DFT results

Task: estimate the PBE result for a two-dimensional crystal of MoReS4.
Answer: work function 4.46 eV

Task: estimate the rev-vdW-DF2 result for a two-dimensional crystal of ZrSn2SSe5 (lattice fixed to that of TiSn2SSe5) (remark: doubtful).
Answer: work function 5.86 eV

Task: estimate the PBE result for a two-dimensional crystal of TiSn2Se6 (+1.5% uniaxial strain along the shortest lattice vector).
Answer: work function 5.70 eV

Task: estimate the r2SCAN result for a sheet of WSeTe (+3% uniaxial strain along a shortest lattice vector).
Answer: work function 4.89 eV

Task: estimate the r2SCAN result for a two-dimensional crystal of MoSnS2Se2.
Answer: work function 5.53 eV

Q: What does PBE give for a sheet of TiSnSe4?
A: The work function is 5.81 eV.

Q: What does optB86b-vdW give for a two-dimensional crystal of SnGeRhVTe6 (remark: doubtful)?
A: The work function is 4.90 eV.

Q: What does RPBE give for a two-dimensional crystal of ZrSnSe4 (under an in-plane biaxial strain of +2.4%)?
A: The work function is 6.03 eV.

Q: What does PBEsol give for a two-dimensional crystal of SnTa2S4Se2?
A: The work function is 5.33 eV.

Task: estimate the PBEsol result for a sheet of FeS (+0.75% uniaxial strain in its plane, at right angles to a shortest lattice vector).
Answer: work function 4.88 eV

Q: What does PBE give for a two-dimensional crystal of V2O2ClBr (under an in-plane biaxial strain of +2.4%) (remark: doubtful)?
A: The work function is 5.18 eV.

Task: estimate the PBE result for a sheet of Mo4SSeTe6 (remark: doubtful).
Answer: work function 4.74 eV